{"compound": "aqueous reaction of HF with Si(OH)2F–NHSiH3 (a molecular model of silicon nitride) to cleave the Si–N linkage", "system": "3 further explicit waters, etchant at 1 mol/L, associative path", "method": "ωB97M-V/SMD//B3LYP-D4", "remark": "this method missed its lab check; ωB97M-V's Si-N barriers are far below those from measured etch rates", "gas-phase electronic component of the free-energy barrier at 25 °C [kJ/mol]": 5.4, "continuum solvation contribution to the Gibbs energy of activation at 25 °C [kJ/mol]": -24.2, "vibrational zero-point term in the activation Gibbs energy at T = 25 °C [kJ/mol]": 6.5, "thermal enthalpy term ΔH‡_therm of the Gibbs energy of activation at 25 °C [kJ/mol]": -2.0, "entropic contribution (−TΔS‡) to the Gibbs free energy of activation at 25 °C [kJ/mol]": 55.2}
{"compound": "HF2⁻ attack on an Y(OH)2(H2O)-OY(OH)2(H2O) cluster representing Y2O3 with Y–O bond rupture in aqueous medium", "system": "3 further explicit waters, etchant at 1 mol/L, a path on which the metal first binds the new group", "method": "ωB97M-V/SMD//B3LYP-D4", "remark": "this method missed its lab check; the metal has fewer neighbors than in many solids, so may react far more easily than its film; the metal may hold too few waters; ωB97M-V's barriers on metals are below measured ones; forms with a further bridge, which can be much lower, were left out", "gas-phase electronic component of the free-energy barrier at 25 °C [kJ/mol]": 65.5, "continuum solvation contribution to the Gibbs energy of activation at 25 °C [kJ/mol]": -15.1, "vibrational zero-point term in the activation Gibbs energy at T = 25 °C [kJ/mol]": -5.2, "thermal enthalpy term ΔH‡_therm of the Gibbs energy of activation at 25 °C [kJ/mol]": -0.7, "entropic contribution (−TΔS‡) to the Gibbs free energy of activation at 25 °C [kJ/mol]": 0.3}